First-principles data

When C₈H₁₀Cu₂I₃NO₂ in P1̄, triclinic is calculated with r2SCAN with spin–orbit coupling, the valence spin splitting is 0.00 meV, the valence spin splitting coefficient α is 0.00 eV Å, the conduction spin splitting is 0.00 meV and the conduction spin splitting coefficient α is 0.00 eV Å. When lithium mercury bromide (LiHgBr₃) in Cmc2₁, orthorhombic is calculated with r2SCAN with spin–orbit coupling, the valence spin splitting is 10 meV and the conduction spin splitting is 0.00 meV. We ran DFT (r2SCAN) on Ti₂Ir₃Zn₂ intermetallic in C2/m, monoclinic and found that its field gradient Vzz (Ti) is 3.92 ×10²¹ V/m², its field gradient's asymmetry (Ti) is 0.12, its quadrupole coupling size (Ti) is 23.4 MHz, its highest NQR line (Ti) is 5.01 MHz, its field gradient Vzz (Zn) is -5.61 ×10²¹ V/m² and its field gradient's asymmetry (Zn) is 0.79. When BaZn6Al2 in P4/mmm is calculated with DFT (r2SCAN), the interband ε2 (0.5 eV) is 78, the interband ε2 (0.75 eV) is 89, the interband ε2 (1 eV) is 49, the interband ε2 (1.25 eV) is 37, the interband ε2 (1.5 eV) is 36 and the interband ε2 (2 eV) is 25. We ran r2SCAN+U on C₂CaNiO₆ in R3̄, rhombohedral and found that its shear modulus is 47.4 GPa, its Young's modulus is 124 GPa, its Poisson ratio is 0.31, its density is 3.45 g/cm³, its hydrostatic bulk modulus is 104 GPa and its universal anisotropy index is 1.6. We ran r2SCAN+rVV10 shifted to the HSE06 gap on C₁₄H₁₄N₆O in Cc, monoclinic and found that its refractive index at long wavelengths is 1.70, its electronic permittivity is 2.90, its refractive index at 589 nm is 1.73, its birefringence at long wavelengths is 0.064, its birefringence at 589 nm is 0.069 and its Abbe number is 36. When NbNi2Te3 in P21/m is calculated with r2SCAN+rVV10, the elastic constant (C44) is 34.0 GPa, the elastic constant (C55) is 20.4 GPa, the elastic constant (C66) is 15.4 GPa, the elastic constant (C15) is 4.4 GPa, the elastic constant (C25) is 6.0 GPa and the elastic constant (C35) is 25.9 GPa. When manganese nickel arsenide (MnNi₁₄As) in P4/mmm, tetragonal is calculated with DFT (r2SCAN), the magnetisation is 0.84 T and the spin polarisation at Fermi level is -70 %. When Cu₅ZnAl intermetallic in Cmcm, orthorhombic is calculated with DFT (r2SCAN), the states at the Fermi level is 0.28 per eV per atom. We ran DFT (r2SCAN) on BaSrIn₂ intermetallic in Pmm2, orthorhombic and found that its interband ε2 (0.5 eV) is 18, its interband ε2 (0.75 eV) is 26, its interband ε2 (1 eV) is 30, its interband ε2 (1.25 eV) is 26, its interband ε2 (1.5 eV) is 18 and its interband ε2 (2 eV) is 19. When W₂Mo₁₃ intermetallic in P1̄, triclinic is calculated with DFT (r2SCAN), the mean Bader charge (W) is -0.16 e and the mean Bader charge (Mo) is 0.03 e. We ran r2SCAN+rVV10 on Th4GeAsTe2 in P2/m and found that its unscreened plasma energy of free electrons is 3.60 eV, its least unscreened plasma energy over polarisations is 2.97 eV, its lowest plasmon is 15.45 eV, its sunlight absorbed by an opaque piece is 51 %, its daylight through a 10 nm film is 58 % and its width of hyperbolic range is 0.00 eV. We ran r2SCAN+rVV10 on K2U2HfSe6 in C2/m and found that its computed band gap is 0.00 eV. We ran r2SCAN+rVV10 on Fr2NpS4 in I4/mmm and found that its nearest neighbours (Np–S) is 2.44 Å and its nearest neighbours (Fr–S) is 3.65 Å. When Ag₃FO in P2₁/c, monoclinic is calculated with r2SCAN shifted to the HSE06 gap, the refractive index at 589 nm (along b) is 2.79, the refractive index at 589 nm (at 40° from a) is 3.12 and the refractive index at 589 nm (at 18° from c) is 3.75. When TbPdSn intermetallic in Pnma, orthorhombic is calculated with DFT (r2SCAN), the interband ε2 (3 eV) is 10 and the interband ε2 (5 eV) is 8.4.